DFT results

orthorhombic nickel germanide [Pnma, orthorhombic] (MnP-type phase, cell edges b < a < c, stretched along [001] with zero transverse and shear stresses) was studied in r²SCAN, where its minimum acoustic wave modulus ρv_min² (8.1% strain in tension) equals 8.0 GPa.
Interstitial Ru in 4H-SiC [P63mc] (4H polytype, charge -1, spin 1/2, about C1 symmetry, nucleus: Ru with 4 C at 2.00 to 2.17 Å and 6 Si at 2.16 to 2.48 Å, part of the defect and with the most spin) was studied in r²SCAN on HSE06 geometries, where its local spin population from Voronoi analysis equals 0.321 electrons.
An O atom (bonded to 2 In and 1 Zn; to 3 In and 1 Zn without the defect; 1.60 Å from the defect) at an O vacancy (charge +2; the missing O was bonded to 3 In and 1 Zn; nearest metals In at 2.3 Å, In at 2.5 Å, In at 2.6 Å, In at 2.8 Å and Zn at 2.9 Å) in amorphous In-Zn oxide (In:Zn = 2:1) was studied in r²SCAN (remark: not checked against measurements; a learned potential made the glass; includes a lasting rearrangement of the glass; without the cell's charged background, about 0.2 eV higher per unit of positive charge; with the core hole its sign may differ), where its initial-state O 1s core-level binding energy shift relative to the O average in the defect-free film equals 0.09 eV and its initial-state contribution to the O 1s binding energy shift, referenced to the same atom with no defect present equals 0.11 eV.
Within RPBE//rev-vdW-DF2, the reaction IrF* + H* → Ir* + HF* on Ir(100) (remark: this method puts whole depositions too far uphill) is found to have a surface reaction energy ΔE, each adsorbate in its own cell of 1.36 eV.